Simulation summary

| Formula | Space group | Case | Theory | Remark | Result |
|---|---|---|---|---|---|
| baddeleyite-type TaNO | - | (010) plane strained biaxially by +0.8% | DFT (r2SCAN) | - | lowest optical phonon at the zone centre (negative if imaginary) 128.4 cm⁻¹; mean electronic relative permittivity 7.878; long-wavelength refractive index (mean over directions) 2.807 |
| NbWMo2 | Imm2 | - | hybrid DFT (HSE06) | - | energy of formation -0.10 eV/atom |
| rhombohedral MoV₆ | R3̄ | (0001) plane strained biaxially by -1.5% | DFT (r2SCAN) | - | density of states within about 0.2 eV of the Fermi level 1.399 states/eV per atom; energy relative to the unstrained cell 3.450 meV/atom; mean in-plane stress, positive in tension -2.208 GPa |
| orthorhombic Ru₂MoNb₃ | Cmmm | - | PET-OMat-S (machine-learned potential) | without LO-TO splitting | top optical phonon 243 cm-1 |
| BaZn2Al3 | P6/mmm | - | DFT-PBEsol | - | lowest optical phonon at the zone centre (negative if imaginary) 99.23 cm⁻¹; resistivity from phonons at 300 K (in the basal plane) 14.31 μΩ cm; resistivity from phonons at 300 K (along c) 12.89 μΩ cm; electron-phonon coupling constant λ 0.462; electrons' mean free path at 300 K 9.845 nm |
| trigonal AsSeCl | P3m1 | at 4 GPa | PET-MAD-S 1.6+D3(BJ) (machine-learned potential) | - | lowest optical phonon at the zone centre (negative if imaginary) 119.4 cm⁻¹ |
| Mg3Ga2O6 | R3m | - | GW (G0W0 from HSE06) | - | computed smallest direct gap 5.193 eV |
| tetragonal ordered Sr₀.₅Ca₀.₅O | P4/mmm | - | SevenNet-l3i5+D3(BJ) (machine-learned potential) | - | volume 15.6 Å³/atom |